Q: What does SevenNet-0 (machine-learned potential) give for V2ZrC2 (R-3m)?
A: The E_f is -0.55 eV atom⁻¹.

Task: estimate the DFT-PBEsol result for AuRbS (Cmcm).
Answer: E_f -0.74 eV atom⁻¹

Q: What does DFT (LDA) give for ordered Cs1.5Li1.5Bi (R-3m)?
A: The E_f is -0.49 eV atom⁻¹.

Task: estimate the PET-OMat-S (machine-learned potential) result for Pd5Zn (Cmmm).
Answer: E_f -0.24 eV atom⁻¹

Task: estimate the r²SCAN+SOC result for Zn4Pt2InAl (P-6m2).
Answer: E_f -0.40 eV atom⁻¹

Q: What does DFT-PBEsol give for Au4In7Sn (P-43m)?
A: The E_f is -0.24 eV atom⁻¹.

Q: What does DFT (r2SCAN) give for SnPtO4 (P2/m)?
A: The E_f is -1.24 eV atom⁻¹.

Task: estimate the rSCAN result for TlTa2 (I4/mmm).
Answer: E_f 0.34 eV atom⁻¹

Q: What does DFT (LDA) give for discandium carbide (R-3m)?
A: The E_f is -0.49 eV atom⁻¹.

Task: estimate the PET-OMat-S (machine-learned potential) result for AgY2 (I4/mcm).
Answer: E_f -0.17 eV atom⁻¹

Q: What does AM05 give for Cd3MgTe2S2 (Fmm2)?
A: The E_f is -0.59 eV atom⁻¹.

Task: estimate the DFT-PBEsol result for AuBa2 (R-3m) (remark: doubtful: two programs disagree under PBEsol).
Answer: E_f -0.47 eV atom⁻¹